DFT results

- Y on the Hf sublattice paired with a missing O atom at the 180° ferroelectric domain wall on (110) in polar orthorhombic (Pca2₁) Hf0.5Zr0.5O2, with the tetragonal pattern reversed and the polar layers in register, cations ordered in planes that alternate along c, charge +1, defect at (0, 0, 0) and (0.25, -0.25, -0.25) of the non-polar parent's cell, 3-fold O site, one defect per 74 Å² of wall: r2SCAN+rVV10 (remark: the defect changes its form as the wall passes) distance from Y to its nearest bonded neighbor at the lowest-energy domain-wall site 2.15 Å, Bader charge of Y at its most stable site at the domain wall 2.24 e, distance from Y to its nearest bonded neighbour in the preferred domain 2.13 Å, Bader charge on Y in the energetically favored domain 2.23 e